{"compound": "gaseous Si(OH)3(OMe)", "system": "name: trihydroxy(methoxy)silane", "method": "binary-encounter-Bethe (BEB) theory on Hartree-Fock orbitals with an ωB97M-V threshold", "remark": "this method missed its lab check", "σ_max (total electron-impact ionization) [Å²]": 11.5}
{"compound": "gaseous PCl2(NiPr2)", "system": "name: dichloro(diisopropylamino)phosphine", "method": "binary-encounter-Bethe (BEB) theory on G0W0 levels//ωB97X-D3(BJ)", "remark": "this method missed its lab check", "σ_max (total electron-impact ionization) [Å²]": 30.0}
{"compound": "gaseous Rh(Me-amd)", "system": "name: (N,N'-dimethylacetamidinato)rhodium", "method": "binary-encounter-Bethe (BEB) theory on G0W0 levels//ωB97X-D3(BJ)", "remark": "not checked against measurements; a ground state's spin is unsure", "σ_max (total electron-impact ionization) [Å²]": 26.0, "electron impact energy at maximum σ_ion [eV]": 70}
{"compound": "gaseous Ir(OMe)2", "system": "name: dimethoxoiridium", "method": "binary-encounter-Bethe (BEB) theory on G0W0 levels//ωB97X-D3(BJ)", "remark": "not checked against measurements; a ground state's spin is unsure", "σ_max (total electron-impact ionization) [Å²]": 17.2, "electron impact energy at maximum σ_ion [eV]": 76}
{"compound": "gaseous (SiH2O)3", "system": "name: cyclotrisiloxane", "method": "binary-encounter-Bethe (BEB) theory on G0W0 levels//ωB97X-D3(BJ)", "remark": "this method missed its lab check", "σ_max (total electron-impact ionization) [Å²]": 14.7}
{"compound": "gaseous InCl(NEtMe)", "system": "name: chloro(ethylmethylamido)indium", "method": "binary-encounter-Bethe (BEB) theory on G0W0 levels//ωB97X-D3(BJ)", "remark": "this method missed its lab check", "σ_max (total electron-impact ionization) [Å²]": 19.7}
{"compound": "gaseous SiCl3(acac)", "system": "name: (acetylacetonato)trichlorosilane", "method": "binary-encounter-Bethe (BEB) theory on Hartree-Fock orbitals with an ωB97M-V threshold", "remark": "this method missed its lab check", "σ_max (total electron-impact ionization) [Å²]": 24.5}
{"compound": "gaseous B(OEt)2", "system": "name: diethoxoboron", "method": "binary-encounter-Bethe (BEB) theory on G0W0 levels//ωB97X-D3(BJ)", "remark": "this method missed its lab check", "σ_max (total electron-impact ionization) [Å²]": 16.7}
{"compound": "gaseous InMe2(dmae)", "system": "name: (2-dimethylaminoethoxo)dimethylindium", "method": "binary-encounter-Bethe (BEB) theory on Hartree-Fock orbitals with an ωB97M-V threshold", "remark": "this method missed its lab check", "σ_max (total electron-impact ionization) [Å²]": 23.5}
{"compound": "gaseous WF5(NHtBu)", "system": "name: (tert-butylamido)pentafluorotungsten", "method": "binary-encounter-Bethe (BEB) theory on G0W0 levels//ωB97X-D3(BJ)", "remark": "not checked against measurements", "σ_max (total electron-impact ionization) [Å²]": 22.7, "electron impact energy at maximum σ_ion [eV]": 94}
{"compound": "gaseous Me-amd", "system": "name: the neutral radical of the N,N'-dimethylacetamidinato ligand", "method": "binary-encounter-Bethe (BEB) theory on G0W0 levels//ωB97X-D3(BJ)", "remark": "this method missed its lab check", "σ_max (total electron-impact ionization) [Å²]": 15.4}
{"compound": "gaseous ClO2F", "system": "name: fluorodioxochlorine", "method": "binary-encounter-Bethe (BEB) theory on Hartree-Fock orbitals with an ωB97M-V threshold", "remark": "this method missed its lab check", "σ_max (total electron-impact ionization) [Å²]": 5.69}